zb-Zn₀.₆₇Mg₀.₃₃O:Ge with Ge on 2.08% of cation sites and compensating cation vacancies on 2.08%, stress-free, one quasi-random Zn30Mg16GeO48 cell / DFT (r2SCAN) (remark: not checked against measurements) / energy above the wurtzite phase 31.9 meV per formula unit